First-principles data

[PBE+D3(BJ)] NbWSe₄ in Pmma, Sb_{Se} center (next to 1 Nb and 2 W), 1 of 16 replaced: substitution energy = 1.78 eV
[PBE] sudburyite (PdSb) in P63/mmc, (10-10) surface, 14.3 Å film: mean distance to the nearest neighbour = 2.735 Å, distance between the film's outermost nuclei = 12.76 Å, shortest distance between two atoms = 2.710 Å
[PBE] Mg₂SnSiN₄ (100) surface in I4̄, 7.1 Å thick layer: work function = 5.40 eV
[r2SCAN] GaAl₂AsSb₂ (010) surface in Imm2, 12.7 Å thick layer: ionization energy = 5.01 eV
[PBEsol] Ge₂BiSb₃Te₈ in P1: lattice constant a = 4.208 Å, lattice constant b = 7.341 Å, lattice constant c = 13.50 Å
[PBEsol] Tl₂BiAsCl₈ in Immm: density = 4.266 g/cm³, mean distance to the nearest neighbour = 2.624 Å, lattice constant a = 7.903 Å, lattice constant b = 9.717 Å, lattice constant c = 9.895 Å, mean distance from Bi to its 6 nearest neighbours = 2.726 Å
[PBE] InGa₃Al₂N₆ in P4̄m2, Hg_{In} center, 1 of 4 replaced: calculated gap between filled and empty levels = 0.000 eV
[rev-vdW-DF2] carbon in C2/m, neutral V_{C} center (site 1 of 2), 36 atoms per supercell (remark: doubtful: the moment doesn't fit the electron count, so bands are partly filled on this k-mesh): net spin moment of the cell = 0.947 μB, largest spin moment on one atom = 0.143 μB